DFT results

Mn3CrO6 in R-3, at 600 K | r²SCAN+U | median phonon MFP for thermal transport 28 nm | median group speed of heat-conducting phonon modes 4.1 km/s | median phonon lifetime (heat-carrying modes) 4.6 ps